Within ωB97X-D3(BJ), gaseous CFClBr2⁻ (doublet, anion of: dibromochlorofluoromethane) is found to have a zero-point energy of 0.221 eV, a lowest harmonic wavenumber of 52 cm-1 and a highest harmonic wavenumber of 1076 cm-1.
gaseous Cr(acac) (name: (acetylacetonato)chromium) was studied in ωB97X-D3(BJ), where its zero-point energy equals 3.063 eV.
gaseous Sb(SiMe3)⁺ (doublet, rearranged, cation of: (trimethylsilyl)antimony) was studied in ωB97X-D3(BJ), where its zero-point energy equals 3.024 eV.
gaseous ZrCl2(NH2)⁻ (singlet, anion of: amidodichlorozirconium) was studied in ωB97X-D3(BJ), where its zero-point energy equals 0.682 eV, its lowest harmonic wavenumber equals 74 cm-1 and its highest harmonic wavenumber equals 3643 cm-1.
Within ωB97X-D3(BJ), gaseous InMe2(OSiMe3) (name: dimethyl(trimethylsiloxo)indium) is found to have a zero-point energy of 5.091 eV.
gaseous ZnCl2(OH2)⁺ (doublet, cation of: aquadichlorozinc) was studied in ωB97X-D3(BJ), where its zero-point energy equals 0.731 eV, its lowest harmonic wavenumber equals 62 cm-1 and its highest harmonic wavenumber equals 3852 cm-1.
Within ωB97X-D3(BJ), gaseous AsBr3 (name: arsenic tribromide) is found to have a zero-point energy of 0.079 eV.
gaseous ZrF4(C2H4)⁻ (doublet, anion of: (ethylene)tetrafluorozirconium) was studied in ωB97X-D3(BJ), where its zero-point energy equals 1.597 eV.
gaseous SnHF2⁻ (singlet, anion of: difluorohydridotin) was studied in ωB97X-D3(BJ), where its zero-point energy equals 0.239 eV.
gaseous ReO3(OMe)⁺ (doublet, cation of: methoxotrioxorhenium) was studied in ωB97X-D3(BJ), where its zero-point energy equals 1.388 eV.
gaseous Hf(iPr)(OMe)3 (name: isopropyltrimethoxohafnium) was studied in ωB97X-D3(BJ), where its zero-point energy equals 5.900 eV.
Within ωB97X-D3(BJ), gaseous MoMe⁺ (quintet, cation of: methylmolybdenum) is found to have a zero-point energy of 0.924 eV, a lowest harmonic wavenumber of 523 cm-1 and a highest harmonic wavenumber of 3107 cm-1.
Within ωB97X-D3(BJ), gaseous RuCpEt(CO) (name: carbonyl(cyclopentadienyl)(ethyl)ruthenium) is found to have a zero-point energy of 4.325 eV.
gaseous GeCl2(OtBu)⁻ (singlet, anion of: (tert-butoxo)dichlorogermanium) was studied in ωB97X-D3(BJ), where its zero-point energy equals 3.490 eV.
gaseous BO⁺ (singlet, cation of: boron monoxide) was studied in ωB97X-D3(BJ), where its zero-point energy equals 0.124 eV and its harmonic wavenumber equals 1995 cm-1.
Within ωB97X-D3(BJ), gaseous InMe2(OtBu)⁺ (doublet, cation of: (tert-butoxo)dimethylindium) is found to have a zero-point energy of 5.348 eV.